- L21 Rh₂MnSn: r2SCAN ratio of the second-largest to the largest principal plasma energy 1, solar absorptance αs (flat surface) 49 %, T_vis (daylight, 10 nm thick film) 31 %, negative of the ratio of the real to the imaginary part of the permittivity at 532 nm 0.00, power reflection coefficient at 532 nm 44 %, 532 nm reflectivity contrast between light polarizations 0 points
- ZrNb2C (Cmmm): r2SCAN ratio of the second-largest to the largest principal plasma energy 0.76, solar absorptance αs (flat surface) 42 %, T_vis (daylight, 200 nm thick film) 0.00 %, negative of the ratio of the real to the imaginary part of the permittivity at 555 nm 0.00, power reflection coefficient at 555 nm 53 %, 555 nm reflectivity contrast between light polarizations 8 points
- orthorhombic Pd₆Se (Pnma): r2SCAN ratio of the second-largest to the largest principal plasma energy 0.99, solar absorptance αs (flat surface) 40 %, T_vis (daylight, 10 nm thick film) 22 %, negative of the ratio of the real to the imaginary part of the permittivity at 633 nm 0.10, power reflection coefficient at 633 nm 57 %, 633 nm reflectivity contrast between light polarizations 3 points
- cubic Sr₅Rh₆O₁₈ (Im-3): r2SCAN (remark: only rough, in a semimetal) ratio of the second-largest to the largest principal plasma energy 0.36
- HfWSi (Pnma): r2SCAN ratio of the second-largest to the largest principal plasma energy 0.88, solar absorptance αs (flat surface) 45 %, T_vis (daylight, 10 nm thick film) 22 %, negative of the ratio of the real to the imaginary part of the permittivity at 633 nm 0.00, power reflection coefficient at 633 nm 51 %, 633 nm reflectivity contrast between light polarizations 2 points
- Heusler-type trimanganese silicide: r2SCAN ratio of the second-largest to the largest principal plasma energy 1, solar absorptance αs (flat surface) 50 %, T_vis (daylight, 200 nm thick film) 0.00 %, negative of the ratio of the real to the imaginary part of the permittivity at 555 nm 0.00, power reflection coefficient at 555 nm 45 %, 555 nm reflectivity contrast between light polarizations 0 points
- tetragonal ScNiBC (P4/nmm): r2SCAN ratio of the second-largest to the largest principal plasma energy 0.77, solar absorptance αs (flat surface) 49 %, T_vis (daylight, 10 nm thick film) 25 %, negative of the ratio of the real to the imaginary part of the permittivity at 633 nm 0.00, power reflection coefficient at 633 nm 49 %, 633 nm reflectivity contrast between light polarizations 8 points
- D023 Pd₃In: r2SCAN ratio of the second-largest to the largest principal plasma energy 1, solar absorptance αs (flat surface) 34 %, T_vis (daylight, 10 nm thick film) 23 %, negative of the ratio of the real to the imaginary part of the permittivity at 633 nm 0.57, power reflection coefficient at 633 nm 68 %, 633 nm reflectivity contrast between light polarizations 1 points